According to HSE, monoclinic In₃GaP₃As (Pm) (at 4 gigapascals) has a maximum distance from As to its first-shell neighbors of 2.591 Å and a dilatation ΔV/V of -4.999 %. According to GGA-PBEsol, Al2In2PAs3 (C2/m) (+1.2% biaxial strain in the (001) plane) has a maximum distance from As to its first-shell neighbors of 2.883 Å and a lattice strain Δd/d_0 of the (001) planes of -0.917 %. At the r²SCAN level, orthorhombic TaMoAs₂ (Imm2) (-1% (100) biaxial strain) shows a maximum distance from As to its first-shell neighbors of 2.593 Å and a lattice strain Δd/d_0 of the (100) planes of 0.841 %. According to r2SCAN+D3(BJ), monoclinic SiAs (C2/m) (at 3 gigapascals) has a maximum distance from As to its first-shell neighbors of 2.385 Å and a dilatation ΔV/V of -8.235 %.